{"formula": "bare Ru(0001)", "case": "reaction Hf(NMe2)4 → C8H23HfN4* + H* (by C-H scission; Hf(NMe2)4 = tetrakis(dimethylamido)hafnium) at a full inhibitor layer of ethanethiol (bound by EtSH → C2H5S* + ½ H2; 6.3 per nm²), 1.57 nm² cell", "xc": "rev-vdW-DF2//r2SCAN+rVV10", "remark": "not checked against measurements", "TS energy relative to separated reactants [eV]": 2.36, "Ea from the adsorbed state [eV]": 2.85, "change in transition-state energy on inhibition, inhibited minus uninhibited, most favourable site on each surface [eV]": 5.20}
{"formula": "wurtzite ZnO", "case": "point defect N_{O}, net spin moment: 2 μB for charge +3, 1 μB for charge +2", "xc": "DD-r2SCAN", "remark": "one charge is never the lowest (negative U); such values missed their lab check", "Franck–Condon energy EFC in final charge state +3, from the ground-state geometry of initial charge state +2 [eV]": 1.27, "HR factor, q = +3, starting at the q = +2 geometry": 43, "effective phonon frequency ħΩ for charge state +3 in the +3/+2 configuration coordinate diagram [meV]": 27, "Franck–Condon energy EFC in final charge state +2, from the ground-state geometry of initial charge state +3 [eV]": 1.43, "HR factor, q = +2, starting at the q = +3 geometry": 45, "effective phonon frequency ħΩ for charge state +2 in the +3/+2 configuration coordinate diagram [meV]": 29}
{"formula": "Al₀.₆₇Sc₀.₃₃N in the zinc blende structure with beryllium occupying 6.25% of the cation sites and compensating vacancies at 2.08% of the nitrogen sites", "case": "zero external stress, random alloy modelled by one Al₂₉Sc₁₆Be₃N₄₇ SQS", "xc": "HSE06 on r2SCAN+rVV10 geometries", "remark": "not checked against measurements", "energy relative to the wurtzite phase [meV per formula unit]": 119.1}
{"formula": "the gas-phase reaction Bi(NEtMe)3 → BiH(NEtMe)2 + MeN=CHMe", "xc": "transition-state theory on ωB97M(2)//PBE0-D3(BJ)", "remark": "not checked against measurements", "common logarithm of the unimolecular rate coefficient in the high-pressure limit (s⁻¹), 200 °C": -8.3, "common logarithm of the unimolecular rate coefficient in the high-pressure limit (s⁻¹), 300 °C": -4.5, "common logarithm of the unimolecular rate coefficient in the high-pressure limit (s⁻¹), 400 °C": -1.8}
{"formula": "the aqueous cleavage of the Si-Si bond of Si(SiH3)(OH)F-SiH3 (a cluster model of silicon) by HF2⁻", "case": "3 further explicit waters, etchant at 1 mol/L, associative path", "xc": "PBE0-D3(BJ)/SMD//B3LYP-D4", "remark": "this method missed its lab check; the change with temperature is unreliable", "decadic logarithm of the Eyring–Polanyi rate per bond in s⁻¹ at 80 °C with etchant at 1 mol dm⁻³": 3.1}
{"formula": "amorphous mixed oxide of indium, gallium and zinc in the atomic proportions 1:1:4", "case": "O atom (bonded to 2 Ga and 1 Zn; 3.43 Å from the defect) at an O vacancy holding one H (charge -1; as H on metal; the missing O was bonded to 4 Zn; nearest metals Zn at 1.5 Å, Zn at 1.7 Å, In at 2.1 Å, Zn at 2.7 Å and Zn at 3.3 Å)", "xc": "DFT-r2SCAN", "remark": "such values missed their lab check; a learned potential made the glass; it may ionize in a larger cell; metals trap two of the electrons, and in HSE06 such forms are almost never as stable as charge +1", "C_Q (e²qQ/h) of ¹⁷O [MHz]": 4.94, "EFG asymmetry parameter η": 0.59}
{"formula": "α-cristobalite SiO2(101) with 4.9 Si-CH3 per nm²", "case": "band of the antisymmetric C-H stretch of CH3 bonded to Si (16 modes per cell), 1.6 nm² supercell", "xc": "DFT-PBEsol", "remark": "not checked against measurements; rough, from few k-points", "IR band intensity per simulation cell (sum over both field directions parallel to the surface) [km/mol]": 83}
{"formula": "Si(CH₃)₃–CH₃ + F⁻(aq) (Si–C cleavage, low-k OSG cluster model)", "case": "reactants plus 3 explicit H2O, etchant conc. 1 M, direct non-adduct route", "xc": "ωB97M-V/C-PCM//B3LYP-D4", "remark": "this method missed its lab check; B3LYP-D4 and ωB97M-V disagree, so the saddle may be misplaced", "overall free-energy barrier ΔG‡ (25 °C, largest climb from the reactants or any earlier minimum) [kJ/mol]": 193.9, "decadic logarithm of the Eyring–Polanyi rate per bond in s⁻¹ at 25 °C with etchant at 1 mol dm⁻³": -21.2}
{"formula": "the reaction CNH* → NH* + C* on Ni/Si-terminated NiSi(010) (axes b < a < c)", "xc": "rev-vdW-DF2", "remark": "not checked against measurements", "reaction energy with each species adsorbed separately [eV]": -0.77}
{"formula": "amorphous oxide of In and Ga in the atomic ratio 1:2", "case": "O atom (of a hydroxyl; neighbours In at 2.10 Å (which has 5 O), In at 2.15 Å (6 O); H at 0.979 Å; 0.98 Å from the defect) at interstitial H (charge -1; as a hydroxyl; nearest metals Ga at 2.5 Å, In at 2.6 Å, Ga at 2.7 Å, In at 2.7 Å and In at 3.5 Å)", "xc": "LAK ΔSCF on r2SCAN geometries", "remark": "a learned potential made the glass; metals trap two of the electrons, and in HSE06 such forms are almost never as stable as charge +1; includes a lasting rearrangement of the glass; without the cell's charged background, about 0.2 eV higher per unit of positive charge", "EB(O 1s) − ⟨EB(O 1s, defect-free film)⟩ [eV]": 0.49}
{"formula": "InP", "sg": "F-43m", "case": "intrinsic stacking fault on (111), with 10×10²⁰ free electrons per cm³", "xc": "PBEsol on r2SCAN geometries", "remark": "not checked against measurements", "planar fault energy [mJ/m²]": 21.7}
{"formula": "diamond cubic Si", "sg": "No. 227", "case": "point defect Taᵢ, charge +2, spin 3/2, about Td symmetry, nucleus: Si with 4 Si at 2.34 to 2.36 Å, 4.83 Å from the atom with the most spin, mean of 4 alike", "xc": "r2SCAN on HSE06 geometries", "remark": "sensitive to the k-mesh; rough, as it's sensitive to the k-mesh; the isotropic part lacks core polarization", "Si-29 contact hyperfine constant [MHz]": -8.50, "²⁹Si dipolar hyperfine coupling T (A∥ = a_iso + 2T) [MHz]": -1.23}